Computed values

* Hf2PtNiGe2 (No. 115), biaxial ε∥ = +2%, (001) plane: GW (G0W0@PBE) calculated Eg^dir 1.020 eV
* MnZnO3 (R32), -3% biaxial strain in the (0001) plane: PBEsol calculated Eg^dir 1.194 eV
* K5TeCl3 (No. 189): LDA calculated Eg^dir 0.375 eV
* ordered Cd0.2Hg0.4Zn0.4S (No. 44), biaxial ε∥ = -1.5%, (010) plane: PBE+D3(BJ) calculated Eg^dir 0.580 eV
* SnBi2Sb2Te7 (No. 156), biaxial ε∥ = +2.4%, (0001) plane: LDA (remark: doubtful: the gap is so narrow that the bands may be crossed or inverted) calculated Eg^dir 0.037 eV
* ordered InP0.5As0.5 (No. 31), +2.25% [010]/[001] shear strain: r2SCAN calculated Eg^dir 0.541 eV
* ordered Zn0.5Cd0.5Te (No. 115), P = 3 GPa: LDA calculated Eg^dir 1.065 eV
* MoSSe (P63mc): HSE06@PBE calculated Eg^dir 2.131 eV